Calculated properties

amorphous SiO2 with 4.1 OH/nm², reaction [C5H13O2Si]* + Mo(PhEt)2 → [C5H13O2Si]Mo(PhEt)* + PhEt (Mo(PhEt)2 = bis(ethylbenzene)molybdenum) at a full inhibitor layer of trimethoxy(propyl)silane (bound by Si(nPr)(OMe)3 + H* → SiC5H13O2* + CH4O; 2.8 per nm²), less one molecule per cell,, cell footprint 1.45 nm² | rev-vdW-DF2//r2SCAN+rVV10 (remark: not checked against measurements; from a constrained structure, not a true saddle; one patch of a glass that a learned potential made; the constraint may raise the top; the slab has a lower form) | apparent barrier (transition state vs. separated reactants): 2.01 eV | ETS − EIS, with the adsorbed state as initial state (IS): 2.83 eV